Computed values

Compound & Symmetry & Case & Theory & Remark & Result \\
\hline
alpha-Al2O3 & R-3c & interstitial N, net spin 1 μB at charge 0 and 0 μB at charge -1, in a metastable form at charge -1 & DFT (r2SCAN) & such values missed their lab check & full width at half maximum of the emission band at 0 K for electron capture at charge 0 0.79 eV; emission FWHM at 0 K for hole capture in charge state -1 0.76 eV \\
inward diffusion of P at the Al-terminated γ-TiAl(110) surface & - & indices of the four-atom cell, 1.5 P atoms/nm², from its most stable site up to 2.15 Å deep to that 2.15 to 5 Å deep & BEEF-vdW on rescaled rev-vdW-DF2 geometries & not checked against measurements; a whole plane shifted sideways, so it may depend on the slab's size; not the effective barrier, as the route passes a lower minimum that would trap the atom & saddle-point energy relative to the initial site, ZPE not included 2.19 eV \\
amorphous InGaZnO_x (In/Ga/Zn molar ratio 2/1/3) & - & O atom (bonded to 1 In and 2 Ga; 3.81 Å from the defect) at interstitial H (charge -1; as H on metal; nearest metals Zn at 1.7 Å, Ga at 1.8 Å, In at 2.6 Å, Ga at 3.0 Å and Zn at 3.0 Å) & LAK on r2SCAN geometries & such values missed their lab check; a learned potential made the glass; usually not the lowest form at this charge & C_Q(¹⁷O) 4.32 MHz \\
amorphous SiO2 with surface densities of 2.1 OSi(CH3)3 per nm² and 2.1 OH per nm² & - & one impact of a neutral 25 eV Ar atom, θ = 0°, aim point 0.1 Å from the topmost Si atom, impact parameters 1.55 Å to H at 1.8 Å above the top and 1.67 Å to H at 1.9 Å above the top, T = 0 K, at peak force on the projectile & RPBE on r2SCAN geometries & not checked against measurements; one trajectory, not a mean; a learned potential made the glass & system potential energy measured from that of the unperturbed target and the free projectile 14.03 eV \\
uncovered (111) face of aluminum & - & O atom (bonded to N, and to Al of the surface) of intact adsorbed NO, adsorbed at an areal density of 0.91/nm² & RPBE ΔSCF on r2SCAN+rVV10 geometries & its lab check passed, but had no case like this; at best metastable, as a reacted form is lower & O 1s binding energy (referenced to the Fermi level, calibrated to one measured line) 530.37 eV \\
atomic I adsorbed on Ru(0001) precovered with 2.9 tmm per nm² & - & 1.02 nm² cell, tmm: trimethylenemethane & optB88-vdW//rev-vdW-DF2 & the same calculation in rev-vdW-DF2 missed its lab check on clean surfaces & ΔE_ads (negative for stable adsorption) -3.03 eV; E_ads − E_ads(clean surface), positive if weaker 0.58 eV \\
reaction Rh(Me-amd)(CO)2* → Rh(Me-amd)(CO)* + CO* on Rh(111) precovered with 11.4 Al per nm² & - & 1.57 nm² cell, Me-amd: N,N'-dimethylacetamidinate & r2SCAN+rVV10//rev-vdW-DF2 & the same calculation in rev-vdW-DF2 missed its lab check on clean surfaces' barriers; the layer has a lower arrangement that the search missed; the barrier may be far too high, as the path may not begin at the reactant's lowest pose; the surface itself rearranges; the search may have missed a lower arrangement of the layer; only an estimate, as no saddle converged; the slab's lower magnetic state isn't used & transition-state energy relative to the gas-phase reactant -3.78 eV \\
In-Zn-O in the amorphous phase (In:Zn at. ratio 1:5) & - & Zn atom (with a share of the trapped electrons; neighbours O at 1.91 and 1.99 Å; nearest metal Zn at 2.43 Å; 1.3 Å from the defect) at an O vacancy (charge 0; the missing O was bonded to 1 In and 3 Zn; nearest metals Zn at 1.3 Å, Zn at 1.5 Å, Zn at 2.1 Å, In at 2.6 Å and In at 3.4 Å) & LAK on r2SCAN geometries & such values missed their lab check; a learned potential made the glass; includes a lasting rearrangement of the glass & ⁶⁷Zn quadrupolar coupling constant C_Q 45.9 MHz; EFG tensor asymmetry 0.42 \\
step in which adsorbed CH3CH(CH)NC(CH3)NCH(CH2)CH3 and adsorbed O react to give adsorbed CH3CH(CH)NC(CH3)NCH(CH)CH3 and adsorbed OH on Co(0001) & - & - & rev-vdW-DF2 & the barrier may be far too high, as the path may not begin at the reactant's lowest pose & ΔE_ZPE‡ for the forward reaction -0.14 eV \\
wurtzite gallium nitride & - & Cd replacing Ga, charge 0, spin 1/2, about Cs symmetry, nucleus: Ga with 4 N at 1.94 to 1.95 Å, 3.52 Å from the atom with the most spin & PBEsol on HSE06 geometries & - & e²qQ/h for ⁶⁹Ga -0.60 MHz; Voronoi spin population of the atom -0.001 electrons \\
hafnium oxide & #29 & complex formed by C replacing O and F replacing O, charge +2, spin 1/2, on the O site with 3 Hf at a mean 2.10 Å and the O site with 3 Hf at a mean 2.10 Å, about C1 symmetry, nucleus: F with 3 Hf at 2.15 to 2.43 Å, part of the defect, 2.76 Å from the atom with the most spin & hybrid DFT (HSE06) & the electron may be partly the host's own; in a test radical the isotropic part was over 25% off the all-electron value & ¹⁹F principal hyperfine coupling constant (smallest in magnitude) 43.2 MHz; intermediate-magnitude principal value of the ¹⁹F hyperfine tensor 43.6 MHz; largest-magnitude principal value of the ¹⁹F hyperfine tensor 97.9 MHz; core contribution to the ¹⁹F Fermi-contact hyperfine coupling -10.1 MHz \\
cubic (B1) Al0.75Sc0.25N with 4.17% cation-site Ca and 4.17% anion-site O substitution & - & stress-free, Al34Sc12Ca2N46O2 SQS supercell, one configuration & r2SCAN+rVV10 & this method missed its lab check & relative energy (wurtzite phase = 0) 184.6 meV per formula unit \\
Si-site vacancy at the Si-terminated surface of the ThSi2-type LaSi2(101) slab & - & as-cleaved surface cell kept, top atoms shifted to the lowest minimum found & RPBE & not checked against measurements; this form of the face wouldn't be stable in equilibrium & E_form^eff (T = 300 °C, vs. bulk crystal at exact stoichiometry) 0.09 eV \\
bimolecular gas-phase exchange Al(C2H5)F2 + Zn(C2H5)2 → Al(C2H5)2F + Zn(C2H5)F & - & - & ωB97M-V on a saddle from the learned potential OrbMol-v2 & not checked against measurements; DFT didn't confirm this saddle & Eel(TS) − Eel(separated reactants) for singlet step 1 of 2 -14.5 kJ mol⁻¹ \\
gaseous Bi(SH)2 & - & name: bis(sulfanyl)bismuth & binary-encounter-Bethe (BEB) theory on G0W0 levels//ωB97X-D3(BJ) & not checked against measurements & incident electron energy at maximum ionization cross section 54 eV \\
HfO2/SiO2 on (001) Si0.75Ge0.25 coherently strained to silicon & - & O atom (bonded to 2 Si at 1.62 to 1.66 Å with an angle of 137°; 3.0 Å from the defect's centre; 0.8 Å into the amorphous SiO2 from the Si0.75Ge0.25/SiO2 interface at the channel's lower face) at a Si dangling bond (backed by two Ge and one O) with added OH (charge 0; 0.4 Å into the amorphous SiO2 from the Si0.75Ge0.25/SiO2 interface at the channel's lower face) in a stack & HSE06 ΔSCF & atoms' shifts narrowly missed their lab check; one small model of the interface; the alloy is an ordered stand-in & O 1s core-level shift relative to the mean binding energy inside the defect-free amorphous SiO2 on the channel's upper face -0.50 eV \\
initial complex of ZrHF3 with BH3 on the gas-phase ligand-exchange pathway to ZrH2F2 + BH2F & - & 2S+1 = 1 & ωB97X-D3(BJ) & - & Zr–F distance (bond broken in the reaction) 1.90 Å; Zr-F Mayer bond order (bond broken by the reaction) 0.95; B–H distance (bond broken in the reaction) 1.25 Å; B-H Mayer bond order (bond broken by the reaction) 0.73; Zr-H bond distance (bond that forms during the reaction) 2.15 Å; MBO(Zr–H) for the bond formed during the reaction 0.23 \\
the reaction AlI3* → AlI2* + I* on Al-terminated θ-CuAl2(001) precovered with 15.7 Al per nm² & - & 1.46 nm² cell & harmonic transition-state theory on RPBE//rev-vdW-DF2 & an adsorbed state may be short-lived; may be too fast, as any rise to the separated fragments isn't counted & decadic logarithm of the forward rate coefficient in s⁻¹ at 200 °C 11.7; decadic logarithm of the forward rate coefficient in s⁻¹ at 300 °C 11.8; decadic logarithm of the forward rate coefficient in s⁻¹ at 400 °C 11.9 \\
SiH3SiH2SiH2 adsorbed on Si-terminated CoSi2(111) precovered with 9.0 Cl per nm² & - & 1.12 nm² cell & RPBE//rev-vdW-DF2 & the same calculation in rev-vdW-DF2 missed its lab check on clean surfaces; the surface itself rearranges; the layer rearranges into a higher form than its reference, and a lower one may exist; a pose with a barely broken bond is lower; an adsorbed state may be short-lived; may include a further rebuilding of the surface; the clean surface was searched harder than the layer & E_ads − E_ads(clean surface), positive if weaker 2.25 eV \\
4H-silicon carbide & - & Mo replacing Si, 4H polytype, charge 0, spin 1, on the quasi-cubic site of Si, about C3v symmetry, nucleus: C with 4 Si at 1.88 to 1.89 Å, 4.86 Å from the atom with the most spin, mean of 3 alike & hybrid DFT (HSE06) & - & ¹³C isotropic hyperfine parameter a_iso 1.42 MHz; ¹³C anisotropic hyperfine parameter b (A∥ = a + 2b) 0.32 MHz; Voronoi spin population of the atom 0.004 electrons; p-projected spin magnetization within the atom's PAW sphere 0.002 electrons \\
reaction Mo(CH2CHCH2)Cp(CO)2* + O* → Mo(CH2CHCH2)(CO)2* + cyclo[CH(O)CHCHCHCH]* on Mo(321) precovered with 10.8 O per nm² & - & periodic surface cell of 1.67 square nanometres & harmonic transition-state theory on r2SCAN+rVV10//rev-vdW-DF2 & the same calculation in rev-vdW-DF2 missed its lab check on clean surfaces' barriers; an adsorbed state may be short-lived; it may split as it lands; the barrier may be far too high, as the path may not begin at the reactant's lowest pose; only an estimate, as no saddle converged; may be too fast, as any rise to the separated fragments isn't counted & log10(kf/s⁻¹) at 200 °C, per site at unit coverages -21.0; log10(kf/s⁻¹) at 300 °C, per site at unit coverages -15.5; log10(kf/s⁻¹) at 400 °C, per site at unit coverages -11.6 \\
bare monoclinic ZrO2(-111) & - & C atom (in C3H9Si; bonded to 3 H and Si; one of 3 alike) of the adsorbed product of the step SiMe3(NMe2) → SiMe3* + NMe2*, coverage 0.75 per nm² & r2SCAN ΔSCF on r2SCAN+rVV10 geometries & not checked against measurements; the product may have lower forms & XPS chemical shift of C 1s with respect to C bonded to 3 H and one Si in gaseous (dimethylamino)trimethylsilane -0.29 eV \\
gaseous InMe(CF3) & - & name: methyl(trifluoromethyl)indium & G0W0@ωB97X-D3(BJ)//ωB97X-D3(BJ) & not checked against measurements & electron binding energy of occupied level 1, numbered downward from the highest with degenerate levels taken together 8.0 eV; electron binding energy of occupied level 2, numbered downward from the highest with degenerate levels taken together 9.7 eV; electron binding energy of occupied level 3, numbered downward from the highest with degenerate levels taken together 10.4 eV; electron binding energy of occupied level 4, numbered downward from the highest with degenerate levels taken together 12.6 eV; electron binding energy of occupied level 5, numbered downward from the highest with degenerate levels taken together 13.3 eV; electron binding energy of occupied level 6, numbered downward from the highest with degenerate levels taken together 14.4 eV \\
rutile tin dioxide & - & complex formed by Ta replacing Sn and Zn replacing Sn, charge +1, spin 1, about C1 symmetry, nucleus: O with 2 Sn at 2.15 to 2.16 Å and 1 Zn at 2.31 Å, with the most spin & hybrid DFT (HSE06) & - & isotropic ¹⁷O hyperfine constant A_iso -25.1 MHz; anisotropic ¹⁷O hyperfine coupling constant b (A∥ = a + 2b) -67.2 MHz; ¹⁷O quadrupole coupling constant -14.2 MHz; asymmetry parameter of the electric-field-gradient (EFG) tensor 0.36; Voronoi spin population of the atom 0.931 electrons; Ns↑ − Ns↓ in the atom's PAW sphere 0.013 electrons \\
purple plague & #225 & solute Mn atoms, chemical potentials bounded by the elemental phases or spontaneous vacancy formation, competing compounds not considered & DFT (r2SCAN) & this method missed its lab check & equilibrium Ea for Al-vacancy-assisted diffusion from the ground-state site, Au-rich 2.22 eV; equilibrium activation energy for diffusion by the Al vacancy mechanism, relative to its most stable site (Al-rich limit) 2.99 eV \\
ordered Hf0.5Zr0.5O2 & #7 & Rh replacing Hf, net magnetization 1 μB (q = 0), 0 μB (q = -1) & hybrid DFT (HSE06) & such values missed their lab check & full width at half maximum of the emission band at 0 K for electron capture at charge 0 0.53 eV \\
Bi/Ni(100) (single adatom) & - & - & transition-state theory on r2SCAN+rVV10 with RPBE's prefactor & this method missed its lab check on barriers & single-path hopping rate in the most favourable direction at 25 °C 16 s⁻¹; single-path hopping rate in the most favourable direction at 100 °C 2600 s⁻¹; single-path hopping rate in the most favourable direction at 250 °C 860000 s⁻¹; single-path hopping rate in the most favourable direction at 400 °C 2.1e+07 s⁻¹ \\
Ta(CH3)3Cl2(ads) → Ta(CH2)(CH3)2Cl2(ads) + H(ads) on Si-terminated TaSi2(10-12) at an H precoverage of 13.8 nm⁻² & - & periodic surface cell of 1.53 square nanometres & harmonic transition-state theory on optB88-vdW//rev-vdW-DF2 & the same calculation in rev-vdW-DF2 missed its lab check on clean surfaces' barriers; the surface itself rearranges; may be too fast, as any rise to the separated fragments isn't counted & decadic logarithm of the forward rate coefficient in s⁻¹ at 200 °C -7.6; decadic logarithm of the forward rate coefficient in s⁻¹ at 300 °C -4.3; decadic logarithm of the forward rate coefficient in s⁻¹ at 400 °C -1.9; log10 of the reactive sticking coefficient at 300 °C, neglecting site blocking by the layer -15.7 \\
*AlH2F → *AlHF + *H on Ni2Al3(10-11) (Al-terminated) & - & - & RPBE//rev-vdW-DF2 & - & forward activation barrier from the adsorbed reactant 0.41 eV; transition-state energy relative to the gas-phase reactant -1.46 eV \\
amorphous In-Ga-Zn oxide (In:Ga:Zn = 1:1:4) & - & metal atom (of those within 4 Å) whose 1s level changes most at an O vacancy (charge +2) & r2SCAN ΔSCF & not checked against measurements; a learned potential made the glass; without the cell's charged background, about 0.2 eV higher per unit of positive charge; some sites include a lasting rearrangement of the glass & average Zn 2p binding energy shift of the 13 Zn atoms coordinated by 3 O, with respect to the Zn average in the defect-free film 0.80 eV \\
one Rh atom filling a single Co vacancy 0.2 Å beneath the Al/Co-terminated (110) facet of CoAl & - & - & RPBE on rescaled rev-vdW-DF2 geometries & the same calculation in rev-vdW-DF2 missed its lab check on pure metals & formation energy of substitutional Rh on the Co site, referenced to solid Rh and ferromagnetic solid Co -1.20 eV; solute segregation energy (zero at the corresponding site 4.1 Å deep, negative where this site is more stable) -0.36 eV \\
monoclinic gallium oxide & - & complex formed by Ca replacing Ga and a vacant O site, mean bond lengths 1.91 Å to the 3 Ga neighbours of the O site and 2.00 Å to the 6 O neighbours of the Ga site, net magnetization 1 μB at charge +2 and 0 μB at charge +1, metastable configuration of charge +2 & HISS & such values missed their lab check & reorganization energy in charge state +2, from the optimized geometry of charge state +1 1.34 eV; electron–phonon coupling strength (Huang–Rhys factor) in charge state +2, from the geometry of charge state +1 41; accepting-mode phonon energy ħΩ for charge state +2, along the +2/+1 configuration coordinate 28 meV; reorganization energy in charge state +1, from the optimized geometry of charge state +2 1.51 eV; electron–phonon coupling strength (Huang–Rhys factor) in charge state +1, from the geometry of charge state +2 42; accepting-mode phonon energy ħΩ for charge state +1, along the +2/+1 configuration coordinate 32 meV \\